Calculated properties

Crystal  System  Method  Remark  Result
dissociative (e,2e) reaction of gas-phase RuS3 leading to atomic S and rearranged RuS2⁺  -  PBE0-D3(BJ)//ωB97X-D3(BJ)  not checked against measurements; the double hybrid and the other functionals disagree  reaction threshold energy from thermochemistry at 0 K 11.52 eV
clean CoO(100) slab  reaction Co* + AlCl3(g) → [1 Al in Co's place, with 1 Cl adsorbed]* + CoCl2(g) at a top Co atom (originally bonded to 5 O), periodic surface cell, 1.42 nm² in area  RPBE//r2SCAN+rVV10  not checked against measurements  energy change of the conversion reaction -1.07 eV
gas-phase reaction HfI4 + Si(OH)3(Si(OH)3) → Hf(Si(OH)3)I3 + SiI(OH)3  second reactant: a molecular model of an oxygen vacancy, which is an Si-Si bond; surface modeled: silica  ωB97X-D3(BJ)  -  r(Si–I) for the bond formed in the second product 2.43 angstrom; Mayer bond order of the new Si-I bond in the second product 1.08; Hirshfeld charge of the silicon atom in the second product 0.48 e
a-HfO2 with an OH site density of 6.7 sites/nm²  reaction Hf(NMe2)4 → HfC8H24N4(H)* (in which the surface's O-H bond parts, with what it took from the surface in brackets; Hf(NMe2)4 = tetrakis(dimethylamido)hafnium) at a full inhibitor layer of chlorotrimethylsilane (bound by SiMe3Cl + H* → SiC3H9* + HCl; 2.5 per nm²), surface cell area 1.19 nm², p = 10 Pa  transition-state theory on rev-vdW-DF2//r2SCAN+rVV10  not checked against measurements; a product has no bond to the surface, and might desorb; one patch of a glass that a learned potential made; the product can fall back, so it assumes a further step that takes 1 s; with estimated vibrations  common logarithm of the net per-site reaction rate in s⁻¹ at 150 °C, competition from other reactions ignored -16.9; common logarithm of the net per-site reaction rate in s⁻¹ at 250 °C, competition from other reactions ignored -17.7; common logarithm of the net per-site reaction rate in s⁻¹ at 350 °C, competition from other reactions ignored -18.2
interstitial N at the coincidence interface of tetragonal MoSi2(110) with N-terminated TiN(111)  one solute atom per 0.71 nm², with TiN strained 0.9% and 0.6% to fit a 4:9 surface-cell match at 0.1° rotation  RPBE  the same calculation in r2SCAN missed its lab check; an idealized interface, with no sites tried inside the TiN; the fracture surfaces are metastable  Rice-Wang change in cleavage work per impurity atom (negative when embrittling), impurity left on the MoSi2 side of the cleaved interface -1.39 eV
reaction Mo((CH3)3CN)* → Mo* + (CH3)3CN* on Mo/N-terminated β-Mo2N(001)  -  r2SCAN+rVV10//rev-vdW-DF2  the same calculation in rev-vdW-DF2 missed its lab check; the program warned about an electronic state; the barrier may be too low, as DFT didn't follow the whole path  ETS − EIS, with the adsorbed reactant as initial state 1.00 eV
amorphous In-Ga-Zn oxide (In:Ga:Zn = 5:1:3)  O atom (bonded to 4 In; 2.92 Å from the defect) at interstitial H (charge +1; as a hydroxyl; nearest metals Zn at 2.4 Å, In at 2.6 Å, Ga at 2.6 Å, In at 2.8 Å and In at 3.1 Å)  LAK on r2SCAN geometries  such values missed their lab check; a learned potential made the glass  ¹⁷O quadrupolar coupling constant C_Q -0.77 MHz
amorphous oxide with a metal composition of In:Ga:Zn = 2:1:2  O atom (bonded to 2 In, 1 Ga and 1 Zn; 3.23 Å from the defect) at an O vacancy holding one H (charge -1; as H on metal; the missing O was bonded to 1 In, 1 Ga and 2 Zn; nearest metals Ga at 1.5 Å, In at 1.9 Å, Zn at 2.2 Å, In at 3.0 Å and In at 3.6 Å)  DFT-r2SCAN  not checked against measurements; a learned potential made the glass; metals trap two of the electrons, and in HSE06 such forms are almost never as stable as charge +1; without the cell's charged background, about 0.2 eV higher per unit of positive charge; with the core hole its sign may differ  initial-state chemical shift of the O 1s binding energy from its mean in the defect-free film 0.06 eV; O 1s binding energy shift without final-state effects, relative to the same atom in the absence of the defect -0.32 eV
gas-phase dissociative ionization e⁻ + As(OMe)2 → As(OMe) + OCH3⁺ (rearranged) + 2 e⁻  -  ωB97M-V//ωB97X-D3(BJ)  not checked against measurements  reaction threshold energy from thermochemistry at 0 K 10.18 eV
Al solute at the Σ13 (431)/[-111] symmetrical tilt grain boundary of bcc Mo  solute replacing Mo at 3.5 Å from the GB plane, coverage of 1 atom per 1.01 nm²  DFT-r2SCAN  this method missed its lab check  dopant or impurity segregation energy, bulk Mo substitutional site as zero (negative if trapped) 0.22 eV
α-cristobalite SiO2(101) at a single-silanol coverage of 4.9 groups/nm²  etch step (*CH2)SiF2(CH3) + HF(g) → *CH3 + SiF3(CH3)(g) (HF breaking the last Si-C back bond), simulation box with 1.63 nm² in-plane area  transition-state theory on RPBE//r2SCAN+rVV10  r2SCAN+rVV10 missed its lab check on barriers  base-10 logarithm of the reaction rate in s⁻¹ per unoccupied site, starting from the gaseous reactant at 1 Torr and 25 °C -24.4; base-10 logarithm of the reaction rate in s⁻¹ per unoccupied site, starting from the gaseous reactant at 1 Torr and 250 °C -12.8; base-10 logarithm of the reaction rate in s⁻¹ per unoccupied site, starting from the gaseous reactant at 1 Torr and 600 °C -6.5; log10 of the forward rate constant (s⁻¹) at 25 °C, starting from the adsorbed reactant -19.1; log10 of the forward rate constant (s⁻¹) at 250 °C, starting from the adsorbed reactant -5.6; log10 of the forward rate constant (s⁻¹) at 600 °C, starting from the adsorbed reactant 1.7
Ni/Si-terminated NiSi(111) with one Si atom 2.5 Å below the surface replaced by N  lattice parameters b < a < c  rev-vdW-DF2  this method missed its lab check on pure metals; metastable, as the impurity lies lower away from the site  E_form(N_Si) with respect to NH3(g) − 3/2 H2(g) and solid Si 3.68 eV; energy of the impurity at this site relative to the same kind of site 4.9 Å deep (negative means more stable here) -0.16 eV